Calculated properties

AlCl3* + CuCl* → AlCl4* + Cu* on θ-CuAl2(001) (Al termination) by rev-vdW-DF2 (remark: the surface itself rearranges) -> stretched Cu-Cl bond length in the TS geometry (bond breaking) 2.37 Å, aluminum-chlorine distance in the activated complex (bond being formed) 3.08 Å, rigid-slab imaginary frequency at the first-order saddle point, given as a positive number 38 cm^-1, net Bader charge of the adsorbate at the transition state -2.83 e, ZPE(TS) − ZPE(reactant state) -0.01 eV